C₁₆H₁₆N₂O₃S (P1̄); r2SCAN+rVV10; mean Bader effective charge Q_B of C: 0.27 e; mean Bader effective charge Q_B of H: 0.12 e; mean Bader effective charge Q_B of O: -1.18 e; mean Bader effective charge Q_B of N: -1.32 e; mean Bader effective charge Q_B of S: -0.02 e
OsClF3 (P-1); r2SCAN+rVV10; mean Bader effective charge Q_B of Os: 1.95 e; mean Bader effective charge Q_B of Cl: -0.23 e; mean Bader effective charge Q_B of F: -0.58 e
CoNb₃Te₈ (P6̄m2); r2SCAN+rVV10; mean Bader effective charge Q_B of Co: 0.11 e; mean Bader effective charge Q_B of Nb: 1.20 e; mean Bader effective charge Q_B of Te: -0.46 e
spinel CuCrTiS₄ (Imma); r2SCAN; mean Bader effective charge Q_B of Cu: 0.62 e; mean Bader effective charge Q_B of Cr: 1.40 e; mean Bader effective charge Q_B of Ti: 1.86 e; mean Bader effective charge Q_B of S: -0.97 e
CaLaPtAu (Amm2); r2SCAN; mean Bader effective charge Q_B of Ca: 1.40 e; mean Bader effective charge Q_B of La: 1.52 e; mean Bader effective charge Q_B of Pt: -1.57 e; mean Bader effective charge Q_B of Au: -1.34 e
TlInO3 (R-3); r2SCAN; mean Bader effective charge Q_B of Tl: 1.60 e; mean Bader effective charge Q_B of In: 1.95 e; mean Bader effective charge Q_B of O: -1.19 e
TlPd₃O₄ (Fm3̄m); r2SCAN; mean Bader effective charge Q_B of Tl: 1.04 e; mean Bader effective charge Q_B of Pd: 0.90 e; mean Bader effective charge Q_B of O: -0.93 e
SrAcAlS₄ (P2₁/m); r2SCAN+rVV10; mean Bader effective charge Q_B of Sr: 1.59 e; mean Bader effective charge Q_B of Al: 2.35 e; mean Bader effective charge Q_B of Ac: 2.08 e; mean Bader effective charge Q_B of S: -1.50 e
AlHSe (Pnnm); r2SCAN+rVV10; mean Bader effective charge Q_B of Al: 2.23 e; mean Bader effective charge Q_B of H: -0.72 e; mean Bader effective charge Q_B of Se: -1.51 e
NiRh₆Ir (C2/m); r2SCAN; mean Bader effective charge Q_B of Ni: 0.23 e; mean Bader effective charge Q_B of Rh: -0.01 e; mean Bader effective charge Q_B of Ir: -0.15 e
K2Cu2CrTe4 (C2/m); r2SCAN+rVV10; mean Bader effective charge Q_B of K: 0.78 e; mean Bader effective charge Q_B of Cu: 0.18 e; mean Bader effective charge Q_B of Cr: 1.06 e; mean Bader effective charge Q_B of Te: -0.75 e
BaIn₆Sn (P4/mmm); r2SCAN; mean Bader effective charge Q_B of Ba: 1.30 e; mean Bader effective charge Q_B of In: -0.15 e; mean Bader effective charge Q_B of Sn: -0.40 e
La5Ag2Al (I4/mcm); r2SCAN; mean Bader effective charge Q_B of La: 0.92 e; mean Bader effective charge Q_B of Ag: -1.43 e; mean Bader effective charge Q_B of Al: -1.74 e
YPt₂Si (Pnma); r2SCAN; mean Bader effective charge Q_B of Y: 1.82 e; mean Bader effective charge Q_B of Pt: -1.23 e; mean Bader effective charge Q_B of Si: 0.65 e
Cu6Al (R-3); r2SCAN; mean Bader effective charge Q_B of Cu: -0.20 e; mean Bader effective charge Q_B of Al: 1.18 e
PdSbO₄ (Pnc2); r2SCAN; mean Bader effective charge Q_B of Pd: 1.37 e; mean Bader effective charge Q_B of Sb: 3.07 e; mean Bader effective charge Q_B of O: -1.11 e